DFT results

EAM (force field) gives Ta2MoCo5 (Pmmm) a cell volume per atom of 13.0 A^3/atom. DFT-PBEsol gives a sulfur atom occupying an oxygen lattice site (SO) (site 2 of 2) in LiLa2AuO2Te2 (P-4m2) (site fraction 1/8) a theoretical largest energy gap near the Fermi level of 1.211 eV and a theoretical energy gap between occupied and unoccupied states of 1.211 eV.